Simulation summary

Crystal	Space group	System	Functional	Remark	Result
Zr2PS2	R-3m	C substituting for S, 1 in 14	PET-OMat-S (machine-learned potential)	doubtful: it includes the strain energy of another functional's geometry	substitutional energy 3.8 eV
Ca2Ir2In	P4/mbm	-	PET-OMAD-S (machine-learned potential)	-	C44 34.03 GPa; polycrystalline Poisson's ratio ν (Hill average) 0.338; longitudinal sound speed in the polycrystalline material 3.855 km s⁻¹; transverse sound velocity vt of the polycrystalline aggregate 1.907 km s⁻¹; Debye temperature derived from elastic moduli 229.6 K
Hf2Ti2CN3	P4/mmm	neutral N vacancy (VN) (next to 4 Hf and 2 Ti), 32 atoms per supercell	PBEsol	-	D(E) averaged from about 0.4 eV below to about 0.4 eV above EF 0.360 states/eV per atom
RuFeRhGa	F-43m	Ag dopant on a Ru site (AgRu), substitution level 1/8	PBEsol	-	unit-cell parameter a 5.957 angstrom; avg. dopant–NN distance (8 neighbors) 2.629 angstrom; volume change per atom 0.958 %
Ga5Al3As7Sb	Pm	In dopant on an Al site (InAl) (site 1 of 3), substitution level 1/6	MS-PBEl	doubtful: it includes the strain energy of another functional's geometry	substitutional energy 0.7 eV
MgZn6S7	R3m	neutral Zn vacancy (VZn) (site 3 of 6), 42-atom cell, chemical potentials of the pure elements	PET-OMat-S (machine-learned potential)	-	defect formation energy 3.8 eV
Si4C	Imm2	Ga substituting for Si (site 2 of 5), 1 in 40	PET-OMAD-S (machine-learned potential)	-	substitutional energy 0.6 eV
NdIrSi3	I4mm	-	r2SCAN	-	D(E) averaged from about 0.2 eV below to about 0.2 eV above EF 0.341 states/eV per atom; degree of spin polarisation around EF 21.47 %; maximum spin magnetic moment on a single atom 2.787 μB
Mg2Cd3S4Se	Imm2	-	HSE06	-	unit-cell parameter a 4.142 angstrom; lattice constant b 4.148 angstrom; cell parameter along the c axis 29.11 angstrom; mass per unit volume 3.938 g cm⁻³; mean NN distance 2.508 angstrom; separation of the closest pair of atoms 2.462 angstrom
PdNi5	P-3m1	(10-10) surface, 11.0 Å film	r2SCAN	-	mean NN distance 2.425 angstrom; z_max − z_min of the slab's atomic positions 9.740 angstrom; separation of the closest pair of atoms 2.370 angstrom
Cd2HgZnTe4	R3m	Li dopant on a Hg site (LiHg), substitution level 1/4	r2SCAN+D3(BJ)	-	substitutional energy -0.9 eV
LaCoGeN	P4/nmm	(100) slab, film thickness 9.6 Å	HSE06	-	calculated band-gap energy 0.0 eV